DFT results

alpha-cadmium sulfate / DFT-PBE / enthalpy of formation: -1.34 eV atom⁻¹ [experimental value: formation enthalpy = -933.5 kJ/mol (298 K)]
rock salt europium selenide / r2SCAN0 / isotropic modulus of rigidity: 32.2 GPa / effective isotropic Young modulus Y: 78.5 GPa / isotropic Poisson's ratio: 0.219 / elastic constant C<sub>11</sub>: 112 GPa / elastic constant C<sub>12</sub>: 13.5 GPa / elastic constant C<sub>13</sub>: 13.5 GPa [experimental value: C11 = 116 GPa (cubic, 77 K), C12 = 12 GPa (cubic, 77 K)]